Calculated properties

* NH$_{2}$/NH-terminated β-Si$_{3}$N$_{4}$(0001) with 6.0 NH$_{2}$ nm⁻² and 6.0 NH nm⁻², C atom (in C6H18HfN3; bonded to 3 H and C; one of 2 alike) of the adsorbed product of the step N-Hf(NEtMe)3* + NH3 → N-Hf(NH2)(NEtMe)2* + HNEtMe (earlier: Hf(NEtMe)4 binds at N-H and loses NEtMe as HNEtMe), adsorption density 0.67 nm⁻²: PBEsol ΔSCF on r2SCAN+rVV10 geometries (remark: its lab check passed, but had no case like this; the product may have lower forms) C 1s binding energy (referenced to the vacuum level of the adsorbate-free surface, calibrated to one measured line) 288.54 eV
* gaseous ReOBr⁺, quartet, cation of: bromooxorhenium: ωB97X-D3(BJ) harmonic vibrational wavenumber (mode 1 of 3, in increasing order) 148 1/cm, harmonic vibrational wavenumber (mode 2 of 3, in increasing order) 335 1/cm, harmonic vibrational wavenumber (mode 3 of 3, in increasing order) 1118 1/cm